First-principles data

Compound  Symmetry  System  Method  Remark  Result
thermal atomic layer deposition of ruthenium on Ru(0001) from CpRu(CO)2CH3 followed by O2 and then CH3OH  -  doses: 10 Pa for 2 s then 100 Pa for 10 s then 100 Pa for 10 s, with 5 s purges  a mean-field microkinetic model on optB88-vdW//rev-vdW-DF2 (worse than guessing on published processes)  this model missed its lab check; the model has no sink for the precursor's carbon, so any that stays limits growth; no sign that the precursor is stable  top of the ALD temperature window over a 50 to 400 °C sweep 400 °C
a shorted capacitor of wurtzite AlN (0001) between MoO2-ended SrMoO3(001) electrodes  -  8 cation planes thick, cubic perovskite SrMoO3 strained to fit the film, single domain, planes counted from the interface that the polarization points away from  r2SCAN+rVV10  not checked against measurements; an electrode reconstructed; an interface reacted  out-of-plane polar cation–anion displacement δz in cation plane 7 0.57 Å; out-of-plane polar cation–anion displacement δz in cation plane 8 0.56 Å
amorphous InGaZnO_x (In/Ga/Zn molar ratio 3/1/2)  -  Zn atom (bonded to 4 O; 3.15 Å from the defect) at interstitial H (charge -1; as a hydroxyl; nearest metals Zn at 2.4 Å, Zn at 2.4 Å, Zn at 2.6 Å, In at 2.6 Å and In at 2.7 Å)  DFT (r2SCAN)  such values missed their lab check; a learned potential made the glass; it may ionize in a larger cell; metals trap two of the electrons, and in HSE06 such forms are almost never as stable as charge +1  ⁶⁷Zn C_Q 8.6 MHz; EFG asymmetry parameter η 0.46
zircon (ZrSiO4)  -  Zr-site Mg  DD-RSH-CAM  this charge state isn't settled  nearest-neighbor Mg-O distance (charge state -2) 2.16 Å; off-center displacement of Mg (charge state -2) 0.00 Å
P substituting for Al at the (101)[010] symmetric tilt grain boundary in θ-CuAl2  -  4.34 solute atoms per nm²  DFT (r2SCAN)  a lower structure of the clean boundary exists  closest P-Cu approach 2.31 Å; closest P-Al approach 2.38 Å; Bader-analysis charge state of the phosphorus solute (negative = electrons gained) -1.89 e; increase in normal expansion over the pure, solute-free grain boundary 0.05 Å
aluminium  Fm-3m  interstitial H  DFT (r2SCAN)  -  Ω_rel (supercell size: 216 sites) 4.5 Å^3; distance from the point-defect atom to the closest aluminum atom 1.85 Å
indium gallium zinc oxide  P2/m  diffusion of interstitial Br, with its cations ordered, path: the lowest for long-range travel along one line, charge +1  DFT (r2SCAN)  not checked against measurements  diffusion barrier 1.19 eV
otherwise H-covered (11-20) surface of 4H-SiC  -  reaction C2H2(g) → C2H2* (addition to dangling bonds; one C atom bonds to the bare site) at a bare Si atom, next to an H-covered C atom, in-plane cell area 1.07 nm²  rev-vdW-DF2//r2SCAN+rVV10  r2SCAN+rVV10 missed its lab check on barriers; the saddle covers only part of the step; the saddle may be that of another motion  activation energy from the start of the reaction path 0.05 eV; TS energy vs. separated reactants -0.13 eV